DFT results

HSE06 with spin–orbit coupling predicts that electrons in SrCaS6 (C2) has a maximum S²σ/τ at 300 K of 8.5 ×10¹⁰ W/(m K² s), a maximum S²σ/τ at 600 K of 26 ×10¹⁰ W/(m K² s) and a maximum S²σ/τ at 900 K of 39 ×10¹⁰ W/(m K² s).
r2SCAN+U predicts that orthorhombic MnTiO3 (manganese titanate) (Cmcm) (at 300 K) has a κ_ph ∥ a of 5.5 W m-1 K-1, a phonon thermal conductivity along b of 4.5 W m-1 K-1 and a κ_L,c of 8.6 W m-1 K-1.